First-principles data

monoclinic YSm$_{2}$Rb$_{3}$O$_{6}$ (space group C2/m) by r2SCAN meta-GGA -> nearest neighbours (Y–O) 2.32 Å, nearest neighbours (Sm–O) 2.37 Å, nearest neighbours (Rb–O) 2.92 Å